Computed values

* TaN(100) (cubic, clean, distorted), surface Ta atom (bonded to 5 N; 0.7 Å below the surface's top heavy atom; one of 16 alike): r2SCAN+rVV10 (remark: the thin slab distorts; the surface is metastable, as it has a lower form) shortest bond length Ta-N 2.12 Å, longest bond length Ta-N 2.37 Å